{"compound": "BeInAl₂AsSe₄", "space_group": "P1", "method": "r²SCAN", "density [g/cm³]": 4.37, "energy above competing phases [meV/atom]": 32, "cohesive energy [eV/atom]": 3.76}
{"compound": "LaNi₃Ge₃", "space_group": "C2/m", "method": "r²SCAN", "volume [Å³/atom]": 16.2}
{"compound": "LiAg₂VO₄ (110) surface", "space_group": "I-42m", "method": "r²SCAN", "surface energy [J/m2]": 0.49}
{"compound": "NaSbN2", "space_group": "Pna21", "method": "r2SCAN+rVV10", "calculated band gap [eV]": 1.84}
{"compound": "Zr₅Pd₅Cu₂Au₈ (001) surface", "space_group": "P2/c", "method": "r²SCAN", "work function [eV]": 4.62}
{"compound": "Ca₅Si₂N₆ (11-1) surface", "space_group": "C2/m", "method": "r²SCAN", "ionization potential [eV]": 2.83}
{"compound": "CsMgBi (10-13) surface", "space_group": "P6₃/mmc", "method": "r2SCAN+rVV10", "surface energy [J/m2]": 0.40}
{"compound": "CsSc₃Te₄", "space_group": "R-3m", "method": "r2SCAN+rVV10", "bulk modulus [GPa]": 46}
{"compound": "Ti3C2N", "space_group": "P4/nmm", "method": "r²SCAN", "shear modulus [GPa]": 208, "Young's modulus [GPa]": 498}
{"compound": "gadolinium titanium tantalate", "space_group": "P2₁/c", "method": "r²SCAN", "formation energy [eV/atom]": -3.46}
{"compound": "Cs₂₀Li₂Cu₈TiNb₈MoTe₄₀", "space_group": "C2", "method": "r²SCAN", "density [g/cm³]": 4.65, "energy above competing phases [meV/atom]": 15, "cohesive energy [eV/atom]": 3.37}
{"compound": "Ni₇ZnP₂", "space_group": "I4/mmm", "method": "r²SCAN", "magnetic moment [μB/atom]": 0.00}
{"compound": "Hf₃ZrO (021) surface", "space_group": "Cm", "method": "r²SCAN", "surface energy [J/m2]": 2.00}
{"compound": "Ni26Rh2Pd6Pt43Zn", "space_group": "P3", "method": "r²SCAN", "remark": "the magnetic order is undecided", "largest atomic moment [μB]": 1.18, "magnetisation [T]": 0.01, "size of the spin polarisation at Fermi level [%]": 1, "lead of parallel spins over the best other order [meV per magnetic atom]": -40}
{"compound": "LaTaNi2Si2", "space_group": "P-3m1", "method": "r²SCAN", "volume [Å³/atom]": 17.0}
{"compound": "thallium metaborate", "space_group": "P4₁", "method": "r²SCAN", "mean surface energy of the equilibrium shape [J/m²]": 0.25, "flatness of the equilibrium shape": 1}